Simulation summary

Compound & Symmetry & System & Method & Remark & Result \\
\hline
MgB$_7$ & Imma & Zn-for-B substitution (site 1 of 5), 1/28 substitution & HSE06 & doubtful: it includes the strain energy of another functional's geometry & energy of substitution 4.38 eV \\
NiV & - & (110) surface slab, ~9 Å slab cut parallel to {100} of the cubic parent structure, with Pd occupying the outermost Ni sites & r2SCAN & - & near-Fermi-level density of states (DOS, window half-width ≈ 0.2 eV) 1.310 states/eV per atom \\
In$_{8}$Ag$_{4}$La & C2/m, no. 12 & - & r2SCAN & - & incompressibility 64 GPa \\
Y$_{3}$Ca(11$\bar{2}$0) surface & P$\bar{6}$m2, no. 187 & 7.2 Å thick layer & HSE06 & doubtful: it includes the strain energy of another functional's geometry & surface energy 0.86 J m-2 \\
WGe2 & I4/mmm & Bi substituting for W, 1 in 9 & r2SCAN+rVV10 & - & energy of substitution 4.75 eV \\
ordered MoSe$_{1.5}$Te$_{0.5}$ & - & neutral Se antisite on the Te site (Se$_\text{Te}$) in a sheet, 36 atoms per supercell & HSE06 & - & thickness between the outermost atoms 3.540 angstrom; mean outward relaxation of the nearest neighbours around the defect -0.010 angstrom; largest atomic shift in the host crystal 0.065 angstrom \\
Ag2TeI4 & I4/m & (100) surface, 12.0 Å film & SCAN+rVV10 & doubtful: it includes the strain energy of another functional's geometry & surface energy 0.28 J m-2 \\
Na$_{2}$RbCsS$_{2}$ & P4mm, no. 99 & Na-site Pb (Pb$_\text{Na}$), substituted fraction x = 1/8 & mBEEF & doubtful: it includes the strain energy of another functional's geometry & energy of substitution 3.13 eV \\
GeHfO3 & R3m & (11-20) surface, 11.5 Å film & r2SCAN & - & E$_{vac}$ − E$_{VBM}$ 5.91 eV \\
Bi$_{2}$NiF$_{8}$ & - & Bi-site Pb (Pb$_\text{Bi}$) in a sheet, substituted fraction x = 1/6 & r2SCAN & not the ground state & E$_{vac}$ − E$_{VBM}$ 7.89 eV \\
VNbCSn(11$\bar{2}$0) surface & P$\bar{6}$m2, no. 187 & 4.7 Å thick layer & SevenNet-l3i5 (machine-learned potential) & - & surface energy 1.85 J m-2 \\
BaMnZnF6 & P312 & neutral Xe interstitial, 27-atom cell & PBEsol+DMFT & - & largest long-lived d-shell local moment in the paramagnetic state 4.912 μ_B; maximum instantaneous local moment of a d shell 4.921 μ_B \\